Compound	Symmetry	System	Functional	Remark	Isotropic ⁷³Ge hyperfine coupling a [MHz]	Axial ⁷³Ge hyperfine coupling b (A∥ = a + 2b) [MHz]
diamond-cubic Ge	Fd-3m	C on Ge's site next to a vacancy of Ge, at the measured lattice, charge -2, spin 1, about Cs symmetry, nucleus: Ge with 3 Ge at 2.49 to 2.52 Å, 4.19 Å from the atom with the most spin, mean of 2 alike	HSE06 hybrid DFT	the isotropic part lacks core polarization	-95.6	-3.61